the CsCl-type NiAl Σ3 (112)[1$\bar{1}$0] symmetric tilt boundary with Ti replacing Ni (solute coverage of 2.49 nm⁻²) was studied in r²SCAN, where its min. Ti-Al interatomic distance, d$_{min}$ equals 2.50 Å, its min. Ti-Ni interatomic distance, d$_{min}$ equals 2.72 Å, its net Bader charge of the Ti solute atom equals 0.95 e and its normal expansion relative to the clean grain boundary equals 0.13 Å.